We ran PBE on LiMn(TeO3)2 (P21/c) and found that its calculated E_gap is 1.72 eV.
We ran r²SCAN+U+rVV10 on WTc3N3Cl9 (#8) and found that its calculated Eg (direct) is 1.08 eV.
We ran r²SCAN on Sr2CaMoO6 (R3) and found that its ΔEf is -2.85 eV atom⁻¹.
When Th4Os3Al3 (P63mc) is calculated with the learned potential PET-MAD, at its own relaxed structure and not DFT's, the MLIP-relaxed volume is 23.20 Å³ per atom, the MLFF-predicted E_form after MLFF relaxation is -0.133 eV atom⁻¹ and the energy relative to competing phases from a machine-learning potential at its own optimized geometries is 402 meV/atom.
We ran r²SCAN on IrAu3Zn4 (#25) and found that its calculated density is 14.39 g/cm3, its cohesive energy Ec is 3.13 eV atom⁻¹ and its D(EF) is 0.239 per eV per atom.
When YHfN2F (#33) is calculated with HSE06, the calculated E_gap is 3.56 eV.
When minrecordite (CaZn(CO3)2) is calculated with HSE06, the calculated Eg (direct) is 7.15 eV.
When β-Al2TiO5 (Cmcm) is calculated with HSE06, the calculated Eg (direct) is 5.01 eV.